Crystal	Case	Functional	Remark	⁴³Ca nuclear quadrupole coupling constant [MHz]
corundum (alumina)	fluorine–calcium complex (F_O–Ca_Al), charge +2, spin 1, about C1 symmetry, nucleus: Ca with 1 F at 2.10 Å and 5 O at 2.14 to 2.28 Å, part of the defect, 4.06 Å from the atom with the most spin	DD-PBE0 on HSE06 geometries	the sign means little, as η is near 1	1.88